Computed values

compound, symmetry, method, result
Ca2Al2Ge3, C2/m, r2SCAN meta-GGA, elastic stiffness constant C46 -3.6 GPa
Tl2UGeSe4, P2/m, r2SCAN+rVV10 shifted to the HSE06 gap, refractive index in the long-wavelength limit 3.08; ε_∞ 9.50; index of refraction at 589 nm 3.57; birefringence Δn at long wavelengths 0.072; optical birefringence at 589 nm 0.346; direct absorption onset at α = 1 μm⁻¹ 2.05 eV